First-principles data

crystal & space group & case & method & remark & highest-frequency Γ mode without LO–TO splitting [cm-1] \\
\hline
LaMgSi (lanthanum magnesium silicide) & I4$_{1}$md & - & DFT-PBEsol & without LO-TO splitting & 381 \\
τ-AlMn & P4/mmm & (110) in-plane biaxial strain of -2.4%, no out-of-plane cell relaxation & DFT (r2SCAN) & without LO-TO splitting & 355 \\
CaSb2HfO6 & R3 & - & DFT (r2SCAN) & doubtful; without LO-TO splitting & 734 \\
Ag$_{2}$Rb$_{2}$SeTe & P$\bar{6}$m2 & - & DFT (LDA) & without LO-TO splitting & 177 \\
Sr2Zn2Al & Immm & - & MACE-MPA-0 (machine-learned potential) & without LO-TO splitting & 230 \\
half-Heusler NiZrGe & - & biaxial ε$_{∥}$ = +3%, (001) plane & SG4 & without LO-TO splitting & 247 \\
Ag$_{3}$ScAs$_{2}$O$_{8}$ & C2/m & - & DFT-PBEsol & without LO-TO splitting & 819 \\
Ru$_{2}$Mo$_{2}$CN & Imm2 & - & DFT-PBEsol & without LO-TO splitting & 647 \\
Sc-Au-Sn compound ScAu$_{2}$Sn & I4/mmm & - & PET-OMAD-S (machine-learned potential) & doubtful; without LO-TO splitting & 167 \\
Na$_{2}$SnH$_{6}$ (sodium tin hydride) & Fm$\bar{3}$m & - & PET-OMat-S (machine-learned potential) & without LO-TO splitting & 1637 \\
CdHg$_{4}$Se$_{2}$Te$_{3}$ & Imm2 & biaxial ε$_{∥}$ = +1%, (010) plane & Stillinger-Weber (force field) & without LO-TO splitting & 227 \\
Sr-Cu-Zn compound SrCu$_{3}$Zn$_{2}$ & P6/mmm & - & DFT-PBEsol & without LO-TO splitting & 232 \\
TlBa$_{2}$SbO$_{6}$ & I4/m & under 12 GPa pressure & DFT (LDA) & without LO-TO splitting & 793 \\
In$_{6}$N$_{3}$PAs$_{2}$ & P31m & - & DFT-PBEsol & without LO-TO splitting & 490 \\
Ga$_{3}$InNP$_{2}$As & Pmm2 & biaxial ε$_{∥}$ = +3%, (001) plane & MACE-MPA-0 (machine-learned potential) & without LO-TO splitting & 436 \\
WAlO4 & Cmmm & -3% uniaxial strain along [001] & hybrid DFT (HSE06) & without LO-TO splitting & 912 \\
V$_{4}$GaGe (vanadium gallium germanide) & P4/mmm & biaxial ε$_{∥}$ = +1%, (001) plane & DFT (r2SCAN) & without LO-TO splitting & 331 \\
Ir-Pd-Ga compound Ir$_{2}$PdGa$_{3}$ & P4/mmm & - & MACE-MPA-0 (machine-learned potential) & without LO-TO splitting & 207 \\
Zn$_{2}$Cd$_{3}$S$_{4}$Se & R3m & - & hybrid DFT (HSE06) & without LO-TO splitting & 330 \\
ordered Mo$_{0.5}$W$_{0.5}$V$_{2}$ & F$\bar{4}$3m & - & DFT (r2SCAN) & without LO-TO splitting & 452 \\
CaZn3SeTe3 & R3m & - & DFT-PBEsol & without LO-TO splitting & 231 \\
In$_{4}$ZnP$_{4}$S & R3m & - & DFT (r2SCAN) & without LO-TO splitting & 359 \\
Y-Sc-Cu-Ga compound YScCu$_{2}$Ga$_{2}$ & P$\bar{3}$m1 & under 3 GPa pressure & HSEsol & without LO-TO splitting & 256 \\
Al$_{2}$InBSb$_{4}$ & R3m & - & DFT-PBEsol & without LO-TO splitting & 529 \\
HfPt2Cu & I4/mmm & - & PET-OMAD-S (machine-learned potential) & without LO-TO splitting & 173 \\
CuF$_{3}$ (copper fluoride) & C2/m & biaxial ε$_{∥}$ = -2.4%, (001) plane & r2SCAN+D3(BJ) & without LO-TO splitting & 531 \\
CrB-type YGe & Cmcm & - & DFT (LDA) & without LO-TO splitting & 215 \\
RaCd$_{2}$P$_{2}$ (radium cadmium phosphide) & P$\bar{3}$m1 & - & DFT-PBEsol & without LO-TO splitting & 258 \\
Mg$_{4}$BaGe$_{2}$Si & P4/mmm & - & DFT-PBEsol & without LO-TO splitting & 287 \\
AuRaSF & P4/nmm & - & DFT-PBEsol & without LO-TO splitting & 268 \\
Ba$_{2}$V$_{3}$O$_{9}$ (barium vanadium oxide) & P2$_{1}$ & uniaxial [001] strain of +2.25% & DFT (r2SCAN) & without LO-TO splitting & 942 \\
Ir5Pt & P4/mmm & - & SevenNet-l3i5 (machine-learned potential) & without LO-TO splitting & 183 \\